- CuCd₂O₃ [No. 71]: r2SCAN+U largest site-resolved magnetic moment 0.57 μ_B, saturation magnetization 0.00 T, energy of the lowest non-ferromagnetic order relative to the ferromagnetic state -149.5 meV per magnetic atom
- Sc₂Ga₃N₅ [No. 31]: DFT (r2SCAN) mean atomic volume 11.6 Å^3/atom